olivine-type Mg2SiS4 (Pnma) | HSE06 | calculated band-gap energy 4.0 eV